r²SCAN, for its lowest face predicts that RbTlSr2TiNb2O10 (space group Cc) has a γs of 0.09 J/m² and a surface ionization energy of 4.19 eV.